First-principles data

* Pt2AgCu3 [Pm, no. 6]: GGA-PBEsol average distance from the Pt site to its 12 nearest neighbors 2.699 Å